Calculated properties

According to DFT (r2SCAN), a (010)-oriented surface of Sc3Hf2NbN6 (C2/m) (d_slab = 14.1 Å) has a surface energy γ of 3.05 J/m2. According to hybrid DFT (HSE06), a neutral hafnium vacancy in a sheet of Hf2ZrS2Se4 (supercell size: 27 atoms, reference: pure elements) (remark: doubtful: it includes the strain energy of another functional's geometry) has an energy of formation of 8.53 eV. At the DFT (PBEsol) level, a (001)-oriented surface of Cs2IrOCl5 (Cmcm) (d_slab = 8.6 Å) shows an E_vac − E_CBM of 5.24 eV. At the N12-SX level, selenium incorporated on the fluorine sublattice (2-fold site) in a sheet of PtOF2 (site fraction 1/16) shows a computed max. energy gap near EF of 1.856 eV, a computed energy of the lowest unoccupied state relative to the highest occupied state of 1.856 eV, a net spin magnetic moment per cell of 1 μB and a maximum local spin moment of 0.599 μB. At the hybrid DFT (HSE06) level, a substitutional mercury impurity in hcp Al (site fraction 1/48) shows a substitution energy of 0.71 eV. At the HISS level, TiNiSb (F-43m) shows an electronic DOS in a window of about ±0.2 eV centered on the Fermi energy of 0.574 states/eV per atom and a Fermi-surface average of vF of 4.557 10⁵ m/s. At the DFT (r2SCAN) level, neutral antisite silver on the zinc sublattice (14-fold site) in AgCu2Zn3 (P4/mmm) (24-site supercell) (remark: doubtful) shows an electronic DOS in a window of about ±0.4 eV centered on the Fermi energy of 0.235 states/eV per atom. At the DFT-LDA level, a (110)-oriented surface of Cu2O3 (Fdd2) (d_slab = 3.7 Å) (remark: doubtful: it includes the strain energy of another functional's geometry) shows a surface energy γ of 1.98 J/m2.